Simulation summary

With r²SCAN+rVV10, we obtain for a full inhibitor layer of aniline (bound by aniline + OH* → C6H6N* + H2O) on wurtzite CoO(0001) with 5.7 bridging OH per nm² (a model of cobalt's native oxide) (1.40 nm² cell, 3.6 molecules per nm²) an energy of the highest occupied electronic state of the slab with respect to the vacuum level of -4.07 eV and a conduction band minimum of the slab relative to vacuum of -3.14 eV.

Calculations on an In atom (neighbours O at 2.05, 2.11, 2.21 and 2.27 Å; nearest metal Zn at 2.79 Å; 2.06 Å from the defect) with the most spin in its sphere at an O vacancy (charge +1; the missing O was bonded to 2 In and 2 Zn; nearest metals Zn at 1.7 Å, In at 2.1 Å, Zn at 2.3 Å, In at 2.4 Å and In at 3.8 Å) in a-InGaZnO (In:Ga:Zn = 3:1:1) with DFT-r2SCAN (remark: not checked against measurements; a learned potential made the glass; it may ionize in a larger cell; this method's Ga and In couplings were 30 to 70% too small in two measured radicals; the isotropic part lacks core polarization; this form is never the stable one in HSE06) yield an A_iso(¹¹⁵In) of 2434 MHz, a principal hyperfine parameter A_ii of ¹¹⁵In (smallest in magnitude) of 2375 MHz, a middle eigenvalue of the In-115 hyperfine matrix (ordered by magnitude) of 2376 MHz and a principal ¹¹⁵In hyperfine coupling constant of greatest magnitude of 2552 MHz.

With transition-state theory on r²SCAN+rVV10, we obtain for the reaction Ge2H6 → GeH2(GeH3)* + H* on clean Si0.5Ge0.5(100)-p(2×2) with buckled dimers (1.22 nm² cell, gas at 10 Pa) (remark: this method missed its lab check on sticking probabilities; a lower path may exist; one random arrangement of the alloy) an Arrhenius activation energy of the reaction from the adsorbed state at 250 °C of 0.17 eV, a log₁₀ of the Arrhenius prefactor for the surface reaction starting from the adsorbed state, in s⁻¹, at 250 °C of 11.6, a log k (base 10, k in s⁻¹) for the surface reaction from the adsorbed state at 250 °C of 10.0, a log10 k_r (reverse reaction, k_r in s⁻¹) at 250 °C of -3.2 and a log10 of the site-normalised forward rate (s⁻¹) at 250 °C, reverse step neglected of 3.9.

With HSE06 (partly with r²SCAN force constants), we obtain for GaP a phonon f_max of 12.3 THz, an orientation-averaged slow shear wave velocity of 3.57 km/s, a speed of sound of the fast TA branch averaged over all directions of 4.04 km/s and an orientation-averaged P-wave velocity V_P of 6.44 km/s.

Calculations on C on Y's site in YAl3N4 [Cm] (an ordered alloy, in the growth that favours it most, with chemical potentials relative to the elements of 0 eV for C and -2.89 eV for Y) with r²SCAN with HSE06 band edges (remark: the host itself is unstable; the chemical potentials are unsure; not checked against measurements) yield a defect formation energy of the +1 charge state for E_F at the valence band edge of -0.99 eV, a defect formation energy of the -1 charge state for E_F at the valence band edge of 4.80 eV and an E_form (E_F at midgap) of 0.87 eV.

Calculations on a Si atom (bonded to 3 Si at 2.35 to 2.40 Å; 0.0 Å from the defect's centre; 0.4 Å into the Si from the interface) at a Si dangling bond (backed by three Si, a model of the Pb1 centre) (charge -1; 0.4 Å into the Si from the interface) in a stack of SiO2 layer on the (001) surface of silicon with HSE06 ΔSCF (remark: atoms' shifts narrowly missed their lab check; one small model of the interface; the frozen core made Si's shifts 12% too large in test molecules) yield a Si 2p core-level shift relative to the mean binding energy inside defect-free Si of -1.51 eV.

With PBE0-D3(BJ), we obtain for gaseous Cu(acnac) (acnac: 4-methylamino-3-penten-2-onato) a magnitude of the dipole moment of 2.54 D, a HOMO eigenvalue of -5.78 eV, a calculated energy difference between the LUMO and the HOMO of 4.91 eV, a zero-point vibrational energy of 402.4 kJ mol⁻¹, a standard molar entropy S°_m(298 K) of 419 J/(mol K) and a harmonic wavenumber of the strongest infrared band of 1546 1/cm.

Calculations on a Zn atom (bonded to 4 O; 3.02 Å from the defect) at interstitial H (charge -1; as H on metal; nearest metals Zn at 1.7 Å, Zn at 2.0 Å, Zn at 2.2 Å, Zn at 3.0 Å and Ga at 3.2 Å) in amorphous Ga-Zn-O with Ga:Zn = 1:5 with LAK on r²SCAN geometries (remark: such values missed their lab check; a learned potential made the glass; usually not the lowest form at this charge) yield a ⁶⁷Zn quadrupolar coupling constant C_Q of 23.1 MHz.